formula & theory & remark & result \\
\hline
film of Ba₃P₁₄(010) [P2₁/c] on ScN(100) [Fm3̄m] & r2SCAN+rVV10 with HSE06 band edges & - & valence band offset of Ba₃P₁₄ with respect to ScN -0.892 eV; conduction band offset of Ba₃P₁₄ with respect to ScN 0.620 eV \\
film of BaTiO₃(112̄0) [R3m] on Si(100) [Fd3̄m], fit 4 & r2SCAN+rVV10 with HSE06 band edges & - & valence band offset of BaTiO₃ with respect to Si -3.54 eV; conduction band offset of BaTiO₃ with respect to Si -0.987 eV \\
film of RbHoS₂(0001) [R3̄m] on MoTe₂(0001) [P6₃/mmc] & r2SCAN+rVV10 with HSE06 band edges & 4f levels left out & valence band offset of RbHoS₂ with respect to MoTe₂ 0.722 eV; conduction band offset of RbHoS₂ with respect to MoTe₂ 2.67 eV \\
C2/c SrSiO3(11-1) on I-42m Cu2ZnGeS4(110) & r2SCAN+rVV10 with HSE06 band edges & - & valence band offset of SrSiO₃ with respect to Cu₂ZnGeS₄ -3.11 eV; conduction band offset of SrSiO₃ with respect to Cu₂ZnGeS₄ 1.69 eV \\
film of PbBrF(001) [P4/nmm] on Si(100) [Fd3̄m] & r2SCAN+rVV10 with HSE06 band edges & - & valence band offset of PbBrF with respect to Si -2.42 eV; conduction band offset of PbBrF with respect to Si -0.276 eV \\
film of BaTiSi₃O₉(0001) [P6̄c2] on La₂O₃(0001) [P3̄m1] & r2SCAN+rVV10 with HSE06 band edges & - & valence band offset of BaTiSi₃O₉ with respect to La₂O₃ -1.39 eV; conduction band offset of BaTiSi₃O₉ with respect to La₂O₃ -1.59 eV \\
film of SrMg₂Sb₂(101̄1) [P3̄m1] on HfGeO₄(103) [I4₁/a] & r2SCAN+rVV10 with HSE06 band edges & - & valence band offset of SrMg₂Sb₂ with respect to HfGeO₄ 2.91 eV; conduction band offset of SrMg₂Sb₂ with respect to HfGeO₄ -2.04 eV \\
film of TiS₃(001) [P2₁/m] on BaTiO₃(110) [P4mm] & r2SCAN+rVV10 with HSE06 band edges & - & valence band offset of TiS₃ with respect to BaTiO₃ 1.01 eV; conduction band offset of TiS₃ with respect to BaTiO₃ -1.19 eV \\
film of Nb₂O₅(100) [C2/c] on InGaN₂(010) [Pmc2₁] [wurtzite (10-10)] & r2SCAN+rVV10 with HSE06 band edges & - & valence band offset of Nb₂O₅ with respect to InGaN₂ -1.80 eV; conduction band offset of Nb₂O₅ with respect to InGaN₂ 0.717 eV \\
film of ZnSe(100) [F4̄3m] on Na₂Se(111) [Fm3̄m], fit 2 & r2SCAN+rVV10 with HSE06 band edges & - & valence band offset of ZnSe with respect to Na₂Se 0.796 eV; conduction band offset of ZnSe with respect to Na₂Se 0.190 eV \\
film of LaN(100) [Fm3̄m] on Si(110) [Fd3̄m], fit 4 & r2SCAN+rVV10 with HSE06 band edges & - & valence band offset of LaN with respect to Si -0.562 eV; conduction band offset of LaN with respect to Si -1.04 eV \\
film of HoNiSb(110) [F4̄3m] on CuInS₂(110) [I4̄2d] & r2SCAN+rVV10 with HSE06 band edges & 4f levels left out & valence band offset of HoNiSb with respect to CuInS₂ 0.734 eV; conduction band offset of HoNiSb with respect to CuInS₂ -0.0403 eV \\